## H diffusion along the Σ19 (116)[1-10] symmetric tilt grain boundary in bcc Mo
DFT (PBEsol) results
remark: the same calculation in r2SCAN missed its lab check
migration barrier of the interstitial H (along [1-10]): 0.16 eV
migration barrier of the interstitial H (along [33-1]): 1.17 eV